Formula, Functional, Remark, Static dielectric constant
amorphous Sn47Ge30In23 oxide, r2SCAN, a learned potential made the glass, 13.470